Calculated properties

gaseous TiMeF, name: fluoro(methyl)titanium | binary-encounter-Bethe (BEB) theory on Hartree-Fock orbitals with an ωB97M-V threshold (remark: not checked against measurements; Hartree-Fock's electronic state may differ from DFT's) | rate coefficient for ionization by electron impact (Maxwell–Boltzmann distribution, k_BT_e = 2 eV): 3.8e-16 m³/s | rate coefficient for ionization by electron impact (Maxwell–Boltzmann distribution, k_BT_e = 3 eV): 2.2e-15 m³/s | rate coefficient for ionization by electron impact (Maxwell–Boltzmann distribution, k_BT_e = 5 eV): 1.2e-14 m³/s | rate coefficient for ionization by electron impact (Maxwell–Boltzmann distribution, k_BT_e = 10 eV): 5.5e-14 m³/s
gaseous Mg(NEt2)(OH), name: (diethylamido)(hydroxo)magnesium | binary-encounter-Bethe (BEB) theory on Hartree-Fock orbitals with an ωB97M-V threshold (remark: not checked against measurements) | rate coefficient for ionization by electron impact (Maxwell–Boltzmann distribution, k_BT_e = 2 eV): 7.5e-16 m³/s | rate coefficient for ionization by electron impact (Maxwell–Boltzmann distribution, k_BT_e = 3 eV): 4.5e-15 m³/s | rate coefficient for ionization by electron impact (Maxwell–Boltzmann distribution, k_BT_e = 5 eV): 2.5e-14 m³/s | rate coefficient for ionization by electron impact (Maxwell–Boltzmann distribution, k_BT_e = 10 eV): 1.2e-13 m³/s
gaseous ZnMe2(thf), name: dimethyl(tetrahydrofuran)zinc | binary-encounter-Bethe (BEB) theory on Hartree-Fock orbitals with an ωB97M-V threshold (remark: not checked against measurements) | rate coefficient for ionization by electron impact (Maxwell–Boltzmann distribution, k_BT_e = 2 eV): 4.3e-16 m³/s | rate coefficient for ionization by electron impact (Maxwell–Boltzmann distribution, k_BT_e = 3 eV): 3.5e-15 m³/s | rate coefficient for ionization by electron impact (Maxwell–Boltzmann distribution, k_BT_e = 5 eV): 2.3e-14 m³/s | rate coefficient for ionization by electron impact (Maxwell–Boltzmann distribution, k_BT_e = 10 eV): 1.3e-13 m³/s
gaseous TaH2F3, name: trifluorodihydridotantalum | binary-encounter-Bethe (BEB) theory on Hartree-Fock orbitals with an ωB97M-V threshold (remark: not checked against measurements; Hartree-Fock's electronic state may differ from DFT's) | rate coefficient for ionization by electron impact (Maxwell–Boltzmann distribution, k_BT_e = 2 eV): 4.4e-17 m³/s | rate coefficient for ionization by electron impact (Maxwell–Boltzmann distribution, k_BT_e = 3 eV): 5.3e-16 m³/s | rate coefficient for ionization by electron impact (Maxwell–Boltzmann distribution, k_BT_e = 5 eV): 4.8e-15 m³/s | rate coefficient for ionization by electron impact (Maxwell–Boltzmann distribution, k_BT_e = 10 eV): 3.4e-14 m³/s
gaseous SnClBr2, name: dibromochlorotin | binary-encounter-Bethe (BEB) theory on Hartree-Fock orbitals with an ωB97M-V threshold (remark: not checked against measurements) | rate coefficient for ionization by electron impact (Maxwell–Boltzmann distribution, k_BT_e = 2 eV): 3.7e-16 m³/s | rate coefficient for ionization by electron impact (Maxwell–Boltzmann distribution, k_BT_e = 3 eV): 3.3e-15 m³/s | rate coefficient for ionization by electron impact (Maxwell–Boltzmann distribution, k_BT_e = 5 eV): 2.2e-14 m³/s | rate coefficient for ionization by electron impact (Maxwell–Boltzmann distribution, k_BT_e = 10 eV): 1.1e-13 m³/s
gaseous Mo(OH)4, name: tetrahydroxomolybdenum | binary-encounter-Bethe (BEB) theory on Hartree-Fock orbitals with an ωB97M-V threshold (remark: not checked against measurements; Hartree-Fock's electronic state may differ from DFT's) | rate coefficient for ionization by electron impact (Maxwell–Boltzmann distribution, k_BT_e = 2 eV): 1.9e-16 m³/s | rate coefficient for ionization by electron impact (Maxwell–Boltzmann distribution, k_BT_e = 3 eV): 1.5e-15 m³/s | rate coefficient for ionization by electron impact (Maxwell–Boltzmann distribution, k_BT_e = 5 eV): 1e-14 m³/s | rate coefficient for ionization by electron impact (Maxwell–Boltzmann distribution, k_BT_e = 10 eV): 6.2e-14 m³/s
gaseous RhBr(CO)3, name: bromotricarbonylrhodium | binary-encounter-Bethe (BEB) theory on Hartree-Fock orbitals with an ωB97M-V threshold (remark: not checked against measurements; Hartree-Fock's electronic state may differ from DFT's) | rate coefficient for ionization by electron impact (Maxwell–Boltzmann distribution, k_BT_e = 2 eV): 4.9e-16 m³/s | rate coefficient for ionization by electron impact (Maxwell–Boltzmann distribution, k_BT_e = 3 eV): 3.6e-15 m³/s | rate coefficient for ionization by electron impact (Maxwell–Boltzmann distribution, k_BT_e = 5 eV): 2.1e-14 m³/s | rate coefficient for ionization by electron impact (Maxwell–Boltzmann distribution, k_BT_e = 10 eV): 1.1e-13 m³/s
gaseous BrF, name: bromine monofluoride | binary-encounter-Bethe (BEB) theory on Hartree-Fock orbitals with an ωB97M-V threshold (remark: not checked against measurements) | rate coefficient for ionization by electron impact (Maxwell–Boltzmann distribution, k_BT_e = 2 eV): 8.5e-17 m³/s | rate coefficient for ionization by electron impact (Maxwell–Boltzmann distribution, k_BT_e = 3 eV): 8e-16 m³/s | rate coefficient for ionization by electron impact (Maxwell–Boltzmann distribution, k_BT_e = 5 eV): 5.7e-15 m³/s | rate coefficient for ionization by electron impact (Maxwell–Boltzmann distribution, k_BT_e = 10 eV): 3.1e-14 m³/s
gaseous PO2(OH), name: hydroxodioxophosphorus | binary-encounter-Bethe (BEB) theory on Hartree-Fock orbitals with an ωB97M-V threshold (remark: not checked against measurements) | rate coefficient for ionization by electron impact (Maxwell–Boltzmann distribution, k_BT_e = 2 eV): 4e-17 m³/s | rate coefficient for ionization by electron impact (Maxwell–Boltzmann distribution, k_BT_e = 3 eV): 5e-16 m³/s | rate coefficient for ionization by electron impact (Maxwell–Boltzmann distribution, k_BT_e = 5 eV): 4.6e-15 m³/s | rate coefficient for ionization by electron impact (Maxwell–Boltzmann distribution, k_BT_e = 10 eV): 3.2e-14 m³/s
gaseous Si(SiH3)F, name: fluoro(silyl)silicon | binary-encounter-Bethe (BEB) theory on Hartree-Fock orbitals with an ωB97M-V threshold (remark: not checked against measurements) | rate coefficient for ionization by electron impact (Maxwell–Boltzmann distribution, k_BT_e = 2 eV): 4.8e-16 m³/s | rate coefficient for ionization by electron impact (Maxwell–Boltzmann distribution, k_BT_e = 3 eV): 3e-15 m³/s | rate coefficient for ionization by electron impact (Maxwell–Boltzmann distribution, k_BT_e = 5 eV): 1.6e-14 m³/s | rate coefficient for ionization by electron impact (Maxwell–Boltzmann distribution, k_BT_e = 10 eV): 7e-14 m³/s
gaseous Te(NH2), name: amidotellurium | binary-encounter-Bethe (BEB) theory on Hartree-Fock orbitals with an ωB97M-V threshold (remark: not checked against measurements) | rate coefficient for ionization by electron impact (Maxwell–Boltzmann distribution, k_BT_e = 2 eV): 7.5e-16 m³/s | rate coefficient for ionization by electron impact (Maxwell–Boltzmann distribution, k_BT_e = 3 eV): 4.2e-15 m³/s | rate coefficient for ionization by electron impact (Maxwell–Boltzmann distribution, k_BT_e = 5 eV): 1.9e-14 m³/s | rate coefficient for ionization by electron impact (Maxwell–Boltzmann distribution, k_BT_e = 10 eV): 7.5e-14 m³/s
gaseous SeHBr, name: bromohydridoselenium | binary-encounter-Bethe (BEB) theory on Hartree-Fock orbitals with an ωB97M-V threshold (remark: not checked against measurements) | rate coefficient for ionization by electron impact (Maxwell–Boltzmann distribution, k_BT_e = 2 eV): 3.6e-16 m³/s | rate coefficient for ionization by electron impact (Maxwell–Boltzmann distribution, k_BT_e = 3 eV): 2.6e-15 m³/s | rate coefficient for ionization by electron impact (Maxwell–Boltzmann distribution, k_BT_e = 5 eV): 1.6e-14 m³/s | rate coefficient for ionization by electron impact (Maxwell–Boltzmann distribution, k_BT_e = 10 eV): 7.1e-14 m³/s